First-principles data

[DFT (r2SCAN)] LaNiCuAl5 [Imm2]: shear modulus = 67.4 GPa, Young's modulus = 165 GPa, transverse contraction ratio = 0.22, density = 4.77 g cm⁻³, inverse volume compressibility = 99.5 GPa, universal anisotropy index A^U = 0.14
[DFT (r2SCAN)] orthorhombic Zr3BN [Cmcm]: shear modulus = 92.6 GPa, Young's modulus = 236 GPa, transverse contraction ratio = 0.28, density = 6.60 g cm⁻³, inverse volume compressibility = 175 GPa, universal anisotropy index A^U = 0.10
[DFT (r2SCAN)] tetragonal Rh4Cu [I4/m]: shear modulus = 123 GPa, Young's modulus = 318 GPa, transverse contraction ratio = 0.29, density = 11.8 g cm⁻³, inverse volume compressibility = 256 GPa, universal anisotropy index A^U = 0.50
[DFT (r2SCAN)] Pd3Ga2 [I4/mmm]: shear modulus = 34.9 GPa, Young's modulus = 97.7 GPa, transverse contraction ratio = 0.40, density = 10.5 g cm⁻³, inverse volume compressibility = 161 GPa, universal anisotropy index A^U = 6.2
[DFT (r2SCAN)] rhombohedral La2Rh2Zn15 [R-3m]: shear modulus = 44.7 GPa, Young's modulus = 116 GPa, transverse contraction ratio = 0.29, density = 7.92 g cm⁻³, inverse volume compressibility = 93.3 GPa, universal anisotropy index A^U = 0.17
[DFT (r2SCAN)] Nb2Rh3In [P4/mmm]: shear modulus = 79.1 GPa, Young's modulus = 211 GPa, transverse contraction ratio = 0.33, density = 10.6 g cm⁻³, inverse volume compressibility = 209 GPa, universal anisotropy index A^U = 0.31
[r2SCAN+rVV10] monoclinic C3H5KO4 [P2_1/c]: shear modulus = 10.4 GPa, Young's modulus = 27.2 GPa, transverse contraction ratio = 0.31, density = 1.91 g cm⁻³, inverse volume compressibility = 22.7 GPa, universal anisotropy index A^U = 0.63
[r2SCAN+rVV10] tetragonal La7SiBi2N2 [I4/mmm]: shear modulus = 34.1 GPa, Young's modulus = 87.2 GPa, transverse contraction ratio = 0.28, density = 7.23 g cm⁻³, inverse volume compressibility = 65.4 GPa, universal anisotropy index A^U = 0.39
[DFT (r2SCAN)] Ta2PtC [R-3m]: shear modulus = 82.7 GPa, Young's modulus = 225 GPa, transverse contraction ratio = 0.36, density = 16.7 g cm⁻³, inverse volume compressibility = 267 GPa, universal anisotropy index A^U = 2.1
[DFT (r2SCAN)] orthorhombic ZrCoAu [Cmcm]: shear modulus = 57.8 GPa, Young's modulus = 154 GPa, transverse contraction ratio = 0.33, density = 11.4 g cm⁻³, inverse volume compressibility = 150 GPa, universal anisotropy index A^U = 0.48
[DFT (r2SCAN)] tetragonal Fe3Pd5 [P4/mmm]: shear modulus = 65.3 GPa, Young's modulus = 175 GPa, transverse contraction ratio = 0.34, density = 10.3 g cm⁻³, inverse volume compressibility = 178 GPa, universal anisotropy index A^U = 0.83
[DFT (r2SCAN)] Ti2Nb3Pd [P-1]: shear modulus = 47.1 GPa, Young's modulus = 128 GPa, transverse contraction ratio = 0.36, density = 7.85 g cm⁻³, inverse volume compressibility = 151 GPa, universal anisotropy index A^U = 0.06
[DFT (r2SCAN)] rhombohedral Co3InSnS2 [R-3m]: shear modulus = 67.8 GPa, Young's modulus = 170 GPa, transverse contraction ratio = 0.25, density = 7.30 g cm⁻³, inverse volume compressibility = 114 GPa, universal anisotropy index A^U = 0.14
[DFT (r2SCAN)] Gd4GeO8 [Pnma]: shear modulus = 50.0 GPa, Young's modulus = 132 GPa, transverse contraction ratio = 0.32, density = 7.51 g cm⁻³, inverse volume compressibility = 112 GPa, universal anisotropy index A^U = 0.93 [lab value: Gd4GeO8 (phase not stated): density 7.77 g/cm³]
[DFT (r2SCAN)] orthorhombic Ca3AlN3 [Cmce]: shear modulus = 40.7 GPa, Young's modulus = 109 GPa, transverse contraction ratio = 0.33, density = 3.16 g cm⁻³, inverse volume compressibility = 108 GPa, universal anisotropy index A^U = 2.2 [lab value: Ca3AlN3 (monoclinic, P21/c): density 2.993 g/cm³ (single crystal, calculated from X-ray cell)]
[DFT (r2SCAN)] monoclinic Ti2Al6Si [C2/m]: shear modulus = 68.9 GPa, Young's modulus = 171 GPa, transverse contraction ratio = 0.24, density = 3.39 g cm⁻³, inverse volume compressibility = 109 GPa, universal anisotropy index A^U = 0.58